Simulation summary

We ran ωB97X-D3(BJ) on the transition state for the gas-phase protolysis reaction RuO(NH2)F3 + NH3 → RuO(NH2)2F2 + HF (on the singlet potential energy surface) and found that its breaking Ru–F bond length is 2.32 Å, its Mayer bond order of the scissile ruthenium–fluorine bond is 0.36, its breaking H–N bond length is 1.27 Å, its Mayer bond order of the scissile hydrogen–nitrogen bond is 0.47, its distance between the Ru and N atoms of the bond being made is 2.01 Å and its MBO of the forming Ru–N bond is 0.78.